Computed values

The neutral point defect v(O) in Ag5O6PbSn [P312, #149] (cell size N_atoms = 26) was studied in r2SCAN (remark: doubtful: the average over energy may be far from the value at the Fermi level itself, and can even change the other way), where its density of states N(E) averaged over approximately E_F ± 0.4 eV equals 0.095 states/eV per atom.
The (010) surface of VW2CN2 [Amm2] (4.3 Å film) was studied in PBEsol, where its γ_surf equals 3.20 J m⁻².
Within MS2, the (11-20) surface of Ga4AlAs5 [Cm] (6.0 Å film) is found to have an electron affinity χ of 4.86 eV.
Within LAK, the (001) surface of ScInN2 [I41/amd] (6.8 Å film) (remark: doubtful: it includes the strain energy of another functional's geometry) is found to have a γ_surf of 0.98 J m⁻².